{"compound": "Bi2OTe2", "space_group": "P4/nmm", "system": "at 2 GPa", "method": "TASK", "hole effective mass m_h* harmonically averaged over directions [mₑ]": 0.419}
{"compound": "cubic Li6PO5Cl", "space_group": "F-43m, #216", "method": "HSE06", "remark": "doubtful", "hole effective mass m_h* harmonically averaged over directions [mₑ]": 2.966}
{"compound": "MgCdBe2S4", "space_group": "P3m1", "method": "WC", "hole effective mass m_h* harmonically averaged over directions [mₑ]": 0.570}
{"compound": "monoclinic AlBNP", "space_group": "C2/m, #12", "system": "under 10 GPa pressure", "method": "r²SCAN+rVV10", "hole effective mass m_h* harmonically averaged over directions [mₑ]": 0.557}
{"compound": "alpha-tin monoselenide", "space_group": "Pnma, #62", "system": "+1.2% shear deformation between [100] and [010]", "method": "LDA (VWN)", "hole effective mass m_h* harmonically averaged over directions [mₑ]": 0.300, "expt.": "unstrained SnSe (orthorhombic, Pnma): hole mass 0.15 m_e (density-of-states)"}
{"compound": "orthorhombic CsAgO2", "space_group": "Pmmm, #47", "method": "PBEsol", "hole effective mass m_h* harmonically averaged over directions [mₑ]": 1.807, "modulus of rigidity (Hill average) [GPa]": 21.67, "E_VRH [GPa]": 56.09, "Poisson's ratio (Voigt–Reuss–Hill average)": 0.294, "longitudinal sound velocity v_l (polycrystalline) [km s⁻¹]": 3.541}
{"compound": "C6H8O4", "space_group": "P1", "system": "+2.4% biaxial strain in the (010) plane", "method": "HSE06+D3", "remark": "doubtful", "hole effective mass m_h* harmonically averaged over directions [mₑ]": 4.646}
{"compound": "orthorhombic ordered Mg0.5Zn0.5S", "space_group": "Pmc21, #26", "method": "MS2", "hole effective mass m_h* harmonically averaged over directions [mₑ]": 0.618}
{"compound": "Zn7S3Te4", "space_group": "R3m", "method": "r2SCAN", "hole effective mass m_h* harmonically averaged over directions [mₑ]": 0.308}
{"compound": "CsHgInF6", "space_group": "P312", "method": "HSE06", "remark": "doubtful: two programs disagree under PBEsol", "hole effective mass m_h* harmonically averaged over directions [mₑ]": 6.927}
{"compound": "cubic Sr2BiTaO6", "space_group": "Fm-3m, #225", "system": "keeping the Ba2BiTaO6 lattice", "method": "TPSS", "hole effective mass m_h* harmonically averaged over directions [mₑ]": 0.364}
{"compound": "MgZnTe2", "space_group": "Pm", "method": "optPBE-vdW", "hole effective mass m_h* harmonically averaged over directions [mₑ]": 0.345}
{"compound": "triclinic Pb4H6Cl10Si4", "space_group": "P-1, #2", "system": "-1.2% strain applied along the [100] axis", "method": "HSE06+D3(BJ)", "remark": "doubtful", "hole effective mass m_h* harmonically averaged over directions [mₑ]": 5.110}
{"compound": "Zr2HfS2Se4", "space_group": "P3m1", "method": "r²SCAN+rVV10", "hole effective mass m_h* harmonically averaged over directions [mₑ]": 0.288}
{"compound": "tetragonal ordered Ga0.2Al0.8N", "space_group": "I4/m, #87", "method": "r2SCAN", "hole effective mass m_h* harmonically averaged over directions [mₑ]": 0.587}
{"compound": "SnPt2Se6", "space_group": "C2/m", "system": "+1% uniaxial strain along [010]", "method": "r²SCAN+D3(BJ)", "hole effective mass m_h* harmonically averaged over directions [mₑ]": 0.464, "strain energy [meV/atom]": 0.935, "σ_uniaxial (tensile > 0) [GPa]": 1.285}
{"compound": "rhombohedral Ca2BiSbO6", "space_group": "R-3, #148", "method": "LDA", "remark": "doubtful", "hole effective mass m_h* harmonically averaged over directions [mₑ]": 1.870}
{"compound": "Li3Ba2SrAsSb2", "space_group": "Amm2", "method": "r2SCAN", "hole effective mass m_h* harmonically averaged over directions [mₑ]": 0.296}
{"compound": "triclinic C10H10Cl2HgN6O2", "space_group": "P-1, #2", "system": "under 4.5 GPa pressure", "method": "rVV10", "hole effective mass m_h* harmonically averaged over directions [mₑ]": 1.525}
{"compound": "trigonal Mg3Zn3S4Se2", "space_group": "P3m1, #156", "method": "LDA", "hole effective mass m_h* harmonically averaged over directions [mₑ]": 0.445}
{"compound": "monoclinic Pd4Te3SeCl8", "space_group": "Cm, #8", "method": "rev-vdW-DF2", "hole effective mass m_h* harmonically averaged over directions [mₑ]": 0.963}
{"compound": "Cs2La2TeSe3", "space_group": "P3m1", "method": "PBEsol", "hole effective mass m_h* harmonically averaged over directions [mₑ]": 0.704, "modulus of rigidity (Hill average) [GPa]": 17.37, "E_VRH [GPa]": 44.16, "single-crystal elastic constant C11 [GPa]": 54.59, "single-crystal elastic constant C12 [GPa]": 21.63}
{"compound": "triclinic In4Ta2O11", "space_group": "P-1, #2", "system": "keeping the Bi4Ta2O11 lattice", "method": "r2SCAN", "remark": "doubtful", "hole effective mass m_h* harmonically averaged over directions [mₑ]": 3.579}
{"compound": "BaCaCdSb2", "space_group": "Cmc21", "method": "r2SCAN", "hole effective mass m_h* harmonically averaged over directions [mₑ]": 0.244}